First-principles data

La6AuS5 (space group C2/m) | r2SCAN+rVV10 | average volume per atom: 26.0 Å³ per atom
W3Al4 (space group I4/mmm) | r2SCAN | average volume per atom: 15.3 Å³ per atom